Simulation summary

Crystal; Space group; Case; Method; Result
full-Heusler Sr2AuBi(1 1 0) surface; -; d_slab = 11.1 Å; DFT (r2SCAN); surface energy 0.5 J/m2
SrLaAgS2Te; Cmcm; bismuth-for-tellurium substitution, 16.7% Bi substitution; DFT (r2SCAN); "lattice constant a 4.190 Å; lattice constant b 14.60 Å; lattice constant c 11.64 Å; mean distance from the doped site to its 2 nearest neighbours 2.771 Å; change in volume per atom 0.769 %"